DFT results

* LaFe<sub>4</sub>As<sub>12</sub> [Im-3, cubic], in the LaFe<sub>4</sub>P<sub>12</sub> lattice: DFT (PBE) mean nearest-neighbor separation 2.263 angstrom, mean distance between the arsenic site and the 4 closest atoms 2.326 angstrom
* AgBiO<sub>2</sub> [P4mm, tetragonal], 6 GPa: DFT (r2SCAN) calculated band-gap energy 0.35 eV
* Mg<sub>2</sub>Hg<sub>2</sub>SeTe<sub>3</sub> [Cm, monoclinic]: DFT (PBE) enthalpy of formation -0.56 eV per atom
* Hf<sub>2</sub>SnSiO<sub>8</sub> [I-4m2, tetragonal]: DFT (PBEsol) G<sub>Hill</sub> 68.28 GPa, E<sub>VRH</sub> 184.7 GPa, second-order elastic constant C<sub>11</sub> 329.4 GPa, second-order elastic constant C<sub>12</sub> 114.6 GPa, second-order elastic constant C<sub>13</sub> 143.0 GPa